| crystal | symmetry | theory | remark | result |
|---|---|---|---|---|
| LiAgMg₃Ge₂S₈ | P4̄ | r²SCAN | - | theoretical density 2.94 g/cm³; energy above the lowest-energy combination of other phases 50 meV/atom; cohesive energy 3.71 eV/atom |
| LiHg₂GaSe₄ | Pna2₁ | r²SCAN | - | cell volume per atom 26.2 A^3/atom |
| Cs₂W₂O₇ (cesium ditungstate) | P2₁/c | r2SCAN+U+rVV10 | - | incompressibility 58 GPa |
| TcCoB | Pnma | r²SCAN | the magnetic order is undecided | maximum magnetic moment on an individual atom 0.37 Bohr magnetons; saturation magnetization 0.29 T; absolute DOS spin polarization at EF 5 %; magnetic energy difference ΔE = E_other − EFM (lowest-energy other order) 0.0 meV per magnetic atom |